Formula & Case & Method & Remark & Relative weight of the specified vibration in the band [%] \\
\hline
α-cristobalite SiO$_{2}$(101) with a single-silanol density of 4.9 nm⁻² & band of the bend of OH bonded to Si (mixed with the Si-O stretch of OH bonded to Si; motion of the slab's own bonds; the lower in wavenumber of 2 such; one mode per cell) at the reacting site before the step O-SiMe3* + [AlMe2(OiPr)]2 → O-Al2Me3(OiPr)2* + SiMe4 (earlier: SiMe3(NMe2) binds at O-H and loses NMe2 as HNMe2), in-plane cell area of 1.6 nm² & r2SCAN+rVV10 & - & 38 \\
hydroxylated monoclinic HfO2(-111), with 2.3 terminal OH and 2.3 bridging OH per nm² & band of the scissor of CH2 bonded to two C (mixed with the antisymmetric deformation of CH3 bonded to C; one mode per cell) at the reacting site after the step O-H* + Si(nPr)Cl3 → O-Si(nPr)Cl2* + HCl, 1.3 nm² cell & r2SCAN+rVV10 & the product may have lower forms & 64 \\
(2×1) reconstruction of clean Si(001) & band of the rock of BH2 bonded to C and Si (mixed with the antisymmetric Si-C stretch of C bonded to B and three Si; one mode per cell) at the reacting site after the step BH3(g) → BH2* + H* (at the two atoms of one dimer (bare Si and bare C)), in-plane cell area of 2.4 nm² & r2SCAN+rVV10 & the product may have lower forms & 63 \\